[HSE06+D3] ordered In₀.₅Ga₀.₅Se [#156], under 0.5 GPa (remark: without LO-TO splitting): highest optical phonon frequency at Γ = 275 1/cm